Simulation summary

hybrid DFT (HSE06) run on Be₃MgSeTe₃ (R3m, no. 160), uniaxial strain ε = -2.4% along [0001] finished: mean ε_trans = 0.557 %
hybrid DFT (HSE06) run on Sn₂Ge₃S₂Te₃ (Cm, no. 8), uniaxial strain ε = -0.5% along [100] finished: mean ε_trans = 0.087 %
DFT (r2SCAN) run on Ta₄N₃ (I4/mmm, no. 139), uniaxial strain ε = +0.8% along [001] finished: mean ε_trans = -0.164 %
DFT (r2SCAN) run on ZnHfO₃ (R3c, no. 161), uniaxial strain ε = -0.75% along [1-100] finished: mean ε_trans = 0.244 %
hybrid DFT (HSE06) run on MgCd₄Te₅ (R3m, no. 160), uniaxial strain ε = +2.25% along [1-100] finished: mean ε_trans = -0.724 %
DFT (r2SCAN) run on zinc orthosilicate (I-42m, no. 121), uniaxial strain ε = +0.5% along [001] finished: mean ε_trans = -0.211 %
r²SCAN+D3(BJ) run on HfZrTi₂S₈ (P3m1, no. 156), uniaxial strain ε = -2% along [11-20] finished: mean ε_trans = 0.359 %
DFT (r2SCAN) run on TaInS₂ (P-6m2, no. 187), uniaxial strain ε = +1.2% along [0001] finished: mean ε_trans = -0.010 %